rock-salt lanthanum phosphide, spin-unpolarized by DFT (r2SCAN) => calculated band gap 0.11 eV
Ca-Y-Bi compound Ca3Y2Bi3 (P6_3/mcm) by hybrid DFT (HSE06) => calculated band gap 0.00 eV
ordered Cr2Se1.5S1.5 (Cmc2_1) by hybrid DFT (HSE06) => calculated band gap 0.89 eV
BiICl2 (Cmcm) by hybrid DFT (HSE06) => calculated band gap 2.96 eV
Fe3MoO6 (R3) by r2SCAN+U => calculated band gap 1.51 eV
Na4Ga2S5 (sodium gallium sulfide) (P2_1/c) by hybrid DFT (HSE06) => calculated band gap 3.65 eV
HoOCl (holmium oxychloride) (R-3m) by hybrid DFT (HSE06) (remark: 4f levels left out) => calculated band gap 5.87 eV
CoRhZrTe6 (cobalt rhodium zirconium telluride) (P-31c) by r2SCAN+rVV10 => calculated band gap 0.00 eV
Sb4As2Te3 (P-3m1) by r2SCAN+rVV10 => calculated band gap 0.00 eV
Hf4Zr3N (C2) by DFT (r2SCAN) => calculated band gap 0.00 eV
LaMgTiN3 (lanthanum magnesium titanium nitride) (Cmcm) by DFT (r2SCAN) => calculated band gap 0.20 eV
PrB2O4Cl (P-1) by r2SCAN+rVV10 (remark: 4f levels left out) => calculated band gap 5.73 eV
Cu2Hg2O5 (copper mercury oxide) (Pna2_1) by r2SCAN+rVV10 => calculated band gap 0.80 eV
CdI2-type manganese dioxide by r2SCAN+U => calculated band gap 2.24 eV; vs measured: MnO2 (pyrolusite, P42/mnm): band gap = 0.25 eV
Cs2K2LiInSn3 (Cc) by hybrid DFT (HSE06) => calculated band gap 1.21 eV
PtInS4 (platinum indium sulfide) (P-1) by r2SCAN+rVV10 => calculated band gap 0.57 eV
ThNI (thorium nitride iodide) (P4/nmm) by hybrid DFT (HSE06) => calculated band gap 3.61 eV
Ca38Mn7Bi15N15 (calcium manganese bismuth nitride) (C2/m) by r2SCAN+rVV10 => calculated band gap 0.51 eV
AlO(NO3) (Pnma) by hybrid DFT (HSE06) => calculated band gap 4.85 eV
CaTiO3 (R-3) by B3LYP => calculated band gap 5.66 eV; vs measured: CaTiO3 (Pnma): band gap = 3.4 eV (n-type)
NaMo4O12 (sodium molybdenum oxide) (I-42m) by r2SCAN+U => calculated band gap 0.00 eV
MnInSi (P-1) by DFT (r2SCAN) => calculated band gap 0.00 eV
SrTcO3 (Pnma) by hybrid DFT (HSE06) => calculated band gap 2.68 eV
MgSO3·5H2O (Cm) by r2SCAN+rVV10 => calculated band gap 5.00 eV